Calculated properties

## Co2Al3 (P-3m1, No. 164)
HSE06 results
remark: doubtful: it includes the strain energy of another functional's geometry
formation energy: -0.2 eV/atom

## lithium peroxide (Fm-3m, No. 225)
PBEsol results
formation energy: -1.0 eV/atom
expt.: Li2O2 (P63/mmc): formation enthalpy = -634.3 kJ/mol (298.15 K)

## Al6P4SbAs (C222, No. 21)
vdW-DF-C09 results
formation energy: -0.5 eV/atom

## Nb4MoGe3 (I4/mcm, No. 140)
HSE06 results
formation energy: -0.5 eV/atom

## Ir3Ni2Cu (P3m1, No. 156)
BLYP results
remark: doubtful: it includes the strain energy of another functional's geometry
formation energy: 0.1 eV/atom

## ordered MnHgS1.5Te0.5 (Pmmm, No. 47)
HSE06 results
remark: not the ground state; doubtful: it includes the strain energy of another functional's geometry
formation energy: -0.4 eV/atom

## LaAu2 (Cmmm, No. 65)
HSE06 results
remark: doubtful: it includes the strain energy of another functional's geometry
formation energy: -0.8 eV/atom

## Fr3RbCu4 (Pmmm, No. 47)
PBEsol+SOC results
remark: doubtful: it includes the strain energy of another functional's geometry
formation energy: 0.6 eV/atom

## VWZr2C4 (R-3m)
N12 results
formation energy: -0.5 eV/atom

## ZnAl4As4S (R3m, No. 160)
PET-OMAD-S (machine-learned potential) results
formation energy: -0.5 eV/atom

## Mg3AuAg2 (P4/mmm, No. 123)
PBEsol results
formation energy: -0.4 eV/atom

## C8H4N2 (P2_1/c, No. 14)
r2SCAN results
remark: doubtful: it includes the strain energy of another functional's geometry
formation energy: 0.1 eV/atom